AuCu3-type ThSn3
functional: r²SCAN
electrical resistivity due to phonon scattering at 300 K in the direction of highest conductivity, calculated with r²SCAN: 17.80 micro-ohm cm
resistivity anisotropy ρ_max/ρ_min (r2SCAN): 1
phonon-limited resistivity at 77 K from the Ziman formula (r2SCAN): 3.95 micro-ohm cm
temperature coefficient of resistivity (TCR) due to electron-phonon scattering at 300 K, calculated with r2SCAN: 0.34 % per K
electron transport lifetime τtr at 300 K (Drude model, r2SCAN): 5.1 fs
intraband plasma energy at the r2SCAN level: 7.34 eV

CaNi2As2 (space group No. 139)
functional: r²SCAN
electrical resistivity due to phonon scattering at 300 K in the direction of highest conductivity, calculated with r²SCAN: 17.34 micro-ohm cm

YbPd2Ge2 (space group I4/mmm)
functional: r²SCAN
electrical resistivity due to phonon scattering at 300 K in the direction of highest conductivity, calculated with r²SCAN: 21.35 micro-ohm cm

YTiSi3 (space group No. 194)
functional: r²SCAN
electrical resistivity due to phonon scattering at 300 K in the direction of highest conductivity, calculated with r²SCAN: 23.98 micro-ohm cm
resistivity anisotropy ρ_max/ρ_min (r2SCAN): 1.03
phonon-limited resistivity at 77 K from the Ziman formula (r2SCAN): 2.61 micro-ohm cm
temperature coefficient of resistivity (TCR) due to electron-phonon scattering at 300 K, calculated with r2SCAN: 0.40 % per K
electron transport lifetime τtr at 300 K (Drude model, r2SCAN): 19.4 fs
intraband plasma energy at the r2SCAN level: 3.21 eV

YAuAl3 (space group I4mm)
functional: r²SCAN
electrical resistivity due to phonon scattering at 300 K in the direction of highest conductivity, calculated with r²SCAN: 15.15 micro-ohm cm
resistivity anisotropy ρ_max/ρ_min (r2SCAN): 1.81
phonon-limited resistivity at 77 K from the Ziman formula (r2SCAN): 2.98 micro-ohm cm
temperature coefficient of resistivity (TCR) due to electron-phonon scattering at 300 K, calculated with r2SCAN: 0.366 % per K
electron transport lifetime τtr at 300 K (Drude model, r2SCAN): 15.0 fs
intraband plasma energy at the r2SCAN level: 4.28 eV

NiAs-type PtBi
functional: r²SCAN
electrical resistivity due to phonon scattering at 300 K in the direction of highest conductivity, calculated with r²SCAN: 10.42 micro-ohm cm

TiCuAl2 (space group No. 123)
functional: r²SCAN
electrical resistivity due to phonon scattering at 300 K in the direction of highest conductivity, calculated with r²SCAN: 8.47 micro-ohm cm
resistivity anisotropy ρ_max/ρ_min (r2SCAN): 1.51
phonon-limited resistivity at 77 K from the Ziman formula (r2SCAN): 1.15 micro-ohm cm
temperature coefficient of resistivity (TCR) due to electron-phonon scattering at 300 K, calculated with r2SCAN: 0.394 % per K
electron transport lifetime τtr at 300 K (Drude model, r2SCAN): 20.5 fs
intraband plasma energy at the r2SCAN level: 4.68 eV

ordered Hf0.5Ti0.5Si (space group No. 38)
functional: r²SCAN
electrical resistivity due to phonon scattering at 300 K in the direction of highest conductivity, calculated with r²SCAN: 13.76 micro-ohm cm
resistivity anisotropy ρ_max/ρ_min (r2SCAN): 1.26
phonon-limited resistivity at 77 K from the Ziman formula (r2SCAN): 1.59 micro-ohm cm
temperature coefficient of resistivity (TCR) due to electron-phonon scattering at 300 K, calculated with r2SCAN: 0.404 % per K
electron transport lifetime τtr at 300 K (Drude model, r2SCAN): 28.3 fs
intraband plasma energy at the r2SCAN level: 3.29 eV

Ca2MgPd2 (space group No. 71)
functional: r²SCAN
electrical resistivity due to phonon scattering at 300 K in the direction of highest conductivity, calculated with r²SCAN: 6.14 micro-ohm cm
resistivity anisotropy ρ_max/ρ_min (r2SCAN): 1.46
phonon-limited resistivity at 77 K from the Ziman formula (r2SCAN): 1.27 micro-ohm cm
temperature coefficient of resistivity (TCR) due to electron-phonon scattering at 300 K, calculated with r2SCAN: 0.356 % per K
electron transport lifetime τtr at 300 K (Drude model, r2SCAN): 25.6 fs
intraband plasma energy at the r2SCAN level: 5.13 eV

Mg2Rh4TlGe (space group No. 123)
functional: r²SCAN
electrical resistivity due to phonon scattering at 300 K in the direction of highest conductivity, calculated with r²SCAN: 6.04 micro-ohm cm
resistivity anisotropy ρ_max/ρ_min (r2SCAN): 1.21
phonon-limited resistivity at 77 K from the Ziman formula (r2SCAN): 1.02 micro-ohm cm
temperature coefficient of resistivity (TCR) due to electron-phonon scattering at 300 K, calculated with r2SCAN: 0.36 % per K
electron momentum relaxation time at 300 K (Drude model): 43.2 fs
intraband plasma energy at the r2SCAN level: 4.21 eV

SrCuSi (space group P63/mmc)
functional: r²SCAN
electrical resistivity due to phonon scattering at 300 K in the direction of highest conductivity, calculated with r²SCAN: 15.15 micro-ohm cm
resistivity anisotropy ρ_max/ρ_min (r2SCAN): 28.38
phonon-limited resistivity at 77 K from the Ziman formula (r2SCAN): 3.30 micro-ohm cm
temperature coefficient of the phonon-limited resistivity at 300 K: 0.369 % per K
electron transport lifetime τtr at 300 K (Drude model, r2SCAN): 9.3 fs
intraband plasma energy at the r2SCAN level: 4.85 eV

Li3PdH3 (space group P4/mmm)
functional: r²SCAN
electrical resistivity due to phonon scattering at 300 K in the direction of highest conductivity, calculated with r²SCAN: 10.90 micro-ohm cm
resistivity anisotropy ρ_max/ρ_min (r2SCAN): 100.16
phonon-limited resistivity at 77 K from the Ziman formula (r2SCAN): 1.10 micro-ohm cm
temperature coefficient of the phonon-limited resistivity at 300 K: 0.583 % per K
electron transport lifetime τtr at 300 K (Drude model, r2SCAN): 48.2 fs
intraband plasma energy at the r2SCAN level: 2.50 eV

YAlSi (space group No. 63)
functional: r²SCAN
electrical resistivity due to phonon scattering at 300 K in the direction of highest conductivity, calculated with r²SCAN: 11.39 micro-ohm cm
resistivity anisotropy ρ_max/ρ_min (r2SCAN): 2.61
phonon-limited resistivity at 77 K from the Ziman formula (r2SCAN): 1.64 micro-ohm cm
temperature coefficient of the phonon-limited resistivity at 300 K: 0.39 % per K
electron transport lifetime τtr at 300 K (Drude model, r2SCAN): 16.6 fs
intraband plasma energy at the r2SCAN level: 4.33 eV

Y2PPo (space group No. 166)
functional: r²SCAN
electrical resistivity due to phonon scattering at 300 K in the direction of highest conductivity, calculated with r²SCAN: 25.06 micro-ohm cm

CsRh2As2 (space group No. 139)
functional: r²SCAN
electrical resistivity due to phonon scattering at 300 K in the direction of highest conductivity, calculated with r²SCAN: 16.22 micro-ohm cm
resistivity anisotropy ρ_max/ρ_min (r2SCAN): 8.68
phonon-limited electrical resistivity at 77 K from the Ziman formula: 3.72 micro-ohm cm
temperature coefficient of resistivity (TCR) due to electron-phonon scattering at 300 K, calculated with r2SCAN: 0.36 % per K
electron transport lifetime τtr at 300 K (Drude model, r2SCAN): 19.8 fs
intraband plasma energy at the r2SCAN level: 3.27 eV

YbOs2P2 (space group I4/mmm)
functional: r²SCAN
electrical resistivity due to phonon scattering at 300 K in the direction of highest conductivity, calculated with r²SCAN: 8.12 micro-ohm cm
resistivity anisotropy ρ_max/ρ_min (r2SCAN): 2.06
phonon-limited resistivity at 77 K from the Ziman formula (r2SCAN): 1.80 micro-ohm cm
temperature coefficient of resistivity (TCR) due to electron-phonon scattering at 300 K, calculated with r2SCAN: 0.38 % per K
electron transport lifetime τtr at 300 K (Drude model, r2SCAN): 28.6 fs
intraband plasma energy at the r2SCAN level: 3.72 eV

Li2PdH (space group No. 166)
functional: r²SCAN
electrical resistivity due to phonon scattering at 300 K in the direction of highest conductivity, calculated with r²SCAN: 3.40 micro-ohm cm
resistivity anisotropy ρ_max/ρ_min (r2SCAN): 15.33
phonon-limited resistivity at 77 K from the Ziman formula (r2SCAN): 0.73 micro-ohm cm
temperature coefficient of resistivity (TCR) due to electron-phonon scattering at 300 K, calculated with r2SCAN: 0.391 % per K
electron transport lifetime τtr at 300 K (Drude model, r2SCAN): 39.9 fs
intraband plasma energy at the r2SCAN level: 4.98 eV

Pd2AgBi (space group No. 225)
functional: r²SCAN
electrical resistivity due to phonon scattering at 300 K in the direction of highest conductivity, calculated with r²SCAN: 22.95 micro-ohm cm

Ta3ReTc2 (space group No. 123)
functional: r²SCAN
electrical resistivity due to phonon scattering at 300 K in the direction of highest conductivity, calculated with r²SCAN: 4.00 micro-ohm cm
resistivity anisotropy ρ_max/ρ_min (r2SCAN): 1.07
phonon-limited resistivity at 77 K from the Ziman formula (r2SCAN): 0.51 micro-ohm cm
temperature coefficient of resistivity (TCR) due to electron-phonon scattering at 300 K, calculated with r2SCAN: 0.37 % per K
electron transport lifetime τtr at 300 K (Drude model, r2SCAN): 46.2 fs
intraband plasma energy at the r2SCAN level: 5.09 eV

ScTaC2 (space group I41/amd)
functional: r²SCAN
electrical resistivity due to phonon scattering at 300 K in the direction of highest conductivity, calculated with r²SCAN: 21.60 micro-ohm cm
resistivity anisotropy ρ_max/ρ_min (r2SCAN): 1.14
phonon-limited resistivity at 77 K from the Ziman formula (r2SCAN): 2.53 micro-ohm cm
temperature coefficient of the phonon-limited resistivity at 300 K: 0.46 % per K
electron transport lifetime τtr at 300 K (Drude model, r2SCAN): 17.2 fs
intraband plasma energy at the r2SCAN level: 3.48 eV

ScTi3CN3 (space group No. 221)
functional: r²SCAN
electrical resistivity due to phonon scattering at 300 K in the direction of highest conductivity, calculated with r²SCAN: 16.21 micro-ohm cm
resistivity anisotropy ρ_max/ρ_min (r2SCAN): 1
phonon-limited resistivity at 77 K from the Ziman formula (r2SCAN): 0.82 micro-ohm cm
temperature coefficient of the phonon-limited resistivity at 300 K: 0.48 % per K
electron transport lifetime τtr at 300 K (Drude model, r2SCAN): 9.5 fs
intraband plasma energy at the r2SCAN level: 5.64 eV

ZrSnTe (space group No. 129)
functional: r²SCAN
electrical resistivity due to phonon scattering at 300 K in the direction of highest conductivity, calculated with r²SCAN: 26.59 micro-ohm cm
resistivity anisotropy ρ_max/ρ_min (r2SCAN): 8.45
phonon-limited resistivity at 77 K from the Ziman formula (r2SCAN): 6.14 micro-ohm cm
temperature coefficient of resistivity (TCR) due to electron-phonon scattering at 300 K, calculated with r2SCAN: 0.36 % per K
electron transport lifetime τtr at 300 K (Drude model, r2SCAN): 27.9 fs
intraband plasma energy at the r2SCAN level: 2.16 eV

ScHfAsTe2 (space group No. 160)
functional: r²SCAN
electrical resistivity due to phonon scattering at 300 K in the direction of highest conductivity, calculated with r²SCAN: 55.10 micro-ohm cm
resistivity anisotropy ρ_max/ρ_min (r2SCAN): 2.66
phonon-limited resistivity at 77 K from the Ziman formula (r2SCAN): 11.46 micro-ohm cm
temperature coefficient of resistivity (TCR) due to electron-phonon scattering at 300 K, calculated with r2SCAN: 0.36 % per K
electron transport lifetime τtr at 300 K (Drude model, r2SCAN): 14.4 fs
intraband plasma energy at the r2SCAN level: 2.21 eV

Ti3N2 (space group Immm)
functional: r²SCAN
electrical resistivity due to phonon scattering at 300 K in the direction of highest conductivity, calculated with r²SCAN: 16.11 micro-ohm cm
resistivity anisotropy ρ_max/ρ_min (r2SCAN): 2.85
phonon-limited resistivity at 77 K from the Ziman formula (r2SCAN): 2.10 micro-ohm cm
temperature coefficient of resistivity (TCR) due to electron-phonon scattering at 300 K, calculated with r2SCAN: 0.446 % per K
electron transport lifetime τtr at 300 K (Drude model, r2SCAN): 11.3 fs
intraband plasma energy at the r2SCAN level: 4.04 eV